First-principles data

| Compound | Space group | Functional | Magnetic moment per atom [μ_B/atom] |
|---|---|---|---|
| NaGe3P3 | Pmc21 | r2SCAN meta-GGA | 0.0 |
| Y3CI4 | P2_1/m, No. 11 | r²SCAN+rVV10 | 0.0 |
| RbLiHfSe3 | Cmcm, No. 63 | r²SCAN+rVV10 | 0.0 |
| Cs4Ta3SbF24 | R-3 | r2SCAN meta-GGA | 0.0 |